DFT results

monoclinic hafnium dioxide in P21/c, no. 14, (N_{O} + Ta_{Hf}) complex by DFT (r2SCAN) (remark: the host may rearrange around N_O–Ta_Hf(+5)) -> binding energy (positive if they attract) (N_O(+4) + Ta_Hf(+1) → N_O–Ta_Hf(+5)) -0.94 eV